Simulation summary

Q: What does TASK give for an O vacancy near the interface of amorphous HfO2 on one-layer WS2 (interface 1, depth 4.2 Å into a-HfO2, 3 hafnium neighbors) (remark: one site in one model; one charge is only metastable; a lower structure may be missing; the same calculation in HSE06 missed its lab check)?
A: The transition level above valence band of monolayer WS2 (+2/+1) is 2.39 eV and the transition level above valence band of monolayer WS2 (+2/0) is 2.42 eV.